Computed values

WMoS4 in Pmma, sheet, 2 layers
functional: DFT-LDA
conduction band minimum below the vacuum level: 4.46 eV

zinc blende Si₀.₅Ge₀.₅ in F4̄3m, #216
functional: GGA-PBEsol
ω_max(Γ) of the simulation cell: 406.3 cm⁻¹

ordered Cd₀.₅Zn₀.₅O in P3m1, #156, neutral Cd monovacancy (V_{Cd}), 36-atom supercell
functional: PBE+D3
total magnetic moment per cell: 1.996 μB
highest spin magnetic moment among all atomic sites: 0.339 μB

In (indium) in Im3̄m, #229, (110) surface, 10.8 Å thick layer
functional: RPBE
remark: doubtful: it includes the strain energy of another functional's geometry
specific surface energy: 0.20 J/m^2
experiment: In (phase not stated): mean surface energy = 0.674 J/m² (high temperature, printed temperature unit doubtful)

RuWO₄ in Cmmm, #65, (010) surface, 10.2 Å thick layer
functional: GGA-PBEsol
specific surface energy: 1.21 J/m^2

ordered PbS₀.₅Se₀.₅ in Pmn2₁, #31
functional: GGA-PBE
remark: doubtful: the gap is so narrow that the bands may be inverted
hole conductivity effective mass (directional harmonic mean): 0.124 mₑ

Al₂InAsSb₂ in I4̄m2, #119, (100) surface, 8.6 Å thick layer
functional: LAK
remark: doubtful: it includes the strain energy of another functional's geometry
specific surface energy: 0.56 J/m^2

AlYGe in Cmcm, #63, (010) surface, 20.6 Å thick layer
functional: GGA-PBE
remark: doubtful: it includes the strain energy of another functional's geometry
specific surface energy: 1.25 J/m^2